DFT results

F segregated at the Σ9 (114)[1-10] symmetric tilt grain boundary in bcc W, energetically preferred site, 0.85 nm² of boundary area per solute atom by r2SCAN meta-GGA -> minimum F-W distance from the solute 2.13 Å, net Bader charge of the F solute -0.82 e, fluorine solute atomic volume from Voronoi analysis 14.2 Å³